First-principles data

Q: What does PET-OMAD-S (machine-learned potential) give for Ge7Si (P3m1) (-2.25% strain along the [11-20] axis, no transverse cell relaxation)?
A: The lowest optical phonon frequency at Γ (imaginary shown as negative) is 48.09 1/cm.

Q: What does PET-MAD-S 1.6 (machine-learned potential) give for SnPb5C4Ge2 (P3m1)?
A: The lowest optical phonon frequency at Γ (imaginary shown as negative) is 11.65 1/cm.

Q: What does PBEsol give for SiGe (Pmna) (under biaxial strain of -2% in the (001) plane)?
A: The lowest optical phonon frequency at Γ (imaginary shown as negative) is 66.71 1/cm.

Q: What does r2SCAN give for GaAl4PAs4 (R3m) (under biaxial strain of +1% in the (0001) plane)?
A: The lowest optical phonon frequency at Γ (imaginary shown as negative) is 53.44 1/cm, the ε∞ (isotropic average) is 8.646 and the direction-averaged n(0) is 2.940.

Q: What does PBEsol give for rutile TiO2 (P42/mnm) (applied [100]–[001] shear of +3%) (remark: doubtful)?
A: The lowest optical phonon frequency at Γ (imaginary shown as negative) is 32.34 1/cm.

Q: What does PBE give for K2VPO6 (Fm-3m) (at 9 GPa)?
A: The lowest optical phonon frequency at Γ (imaginary shown as negative) is -165.0 1/cm and the signed birefringence (nε − nω) is 0.000.

Task: estimate the PBE result for Sc8P3I3 (C2/m).
Answer: lowest optical phonon frequency at Γ (imaginary shown as negative) 47.84 1/cm

Task: estimate the PBE result for NaBi (P4/mmm) (at 1 GPa).
Answer: lowest optical phonon frequency at Γ (imaginary shown as negative) 109.7 1/cm

Q: What does PBEsol give for YInN2 (R-3m)?
A: The lowest optical phonon frequency at Γ (imaginary shown as negative) is 108.5 1/cm and the ε∞ (isotropic average) is 8.817.

Task: estimate the SevenNet-0 (machine-learned potential) result for Lu2BiAlO6 (I4/m).
Answer: lowest optical phonon frequency at Γ (imaginary shown as negative) -299.1 1/cm

Q: What does PBE give for LiSbF6 (R-3)?
A: The lowest optical phonon frequency at Γ (imaginary shown as negative) is 14.75 1/cm.

Task: estimate the MACE-MPA-0 (machine-learned potential) result for Ta6AlSiC4 (P-6m2).
Answer: lowest optical phonon frequency at Γ (imaginary shown as negative) 52.49 1/cm

Task: estimate the PBE result for zinc-blende AlP (F-43m) (+2.25% biaxial strain in the (001) plane).
Answer: lowest optical phonon frequency at Γ (imaginary shown as negative) 412.9 1/cm, ε∞ (isotropic average) 8.202, direction-averaged n(0) 2.864 and signed birefringence (nε − nω) -0.040
In the lab, unstrained AlP (cubic, F-43m) shows an electronic permittivity of 7.4. In the lab, unstrained AlP (zincblende, F-43m) shows a refractive index of 3 (at 500 nm).

Task: estimate the PET-OMAD-S (machine-learned potential) result for NbC (P63/mmc).
Answer: lowest optical phonon frequency at Γ (imaginary shown as negative) 199.0 1/cm

Q: What does PBEsol give for cubic SrTiO3 (Pm-3m) (-2% axial strain in the [001] direction)?
A: The lowest optical phonon frequency at Γ (imaginary shown as negative) is -121.6 1/cm and the ε∞ (isotropic average) is 6.358.
Experimentally, unstrained SrTiO3 (perovskite, Pm-3m) has an electronic permittivity of 5.2.

Task: estimate the PBE+D3(BJ) result for orthorhombic SiS2 (Ibam) (under biaxial strain of +2.4% in the (001) plane).
Answer: lowest optical phonon frequency at Γ (imaginary shown as negative) 70.52 1/cm, ε∞ (isotropic average) 4.034 and direction-averaged n(0) 2.008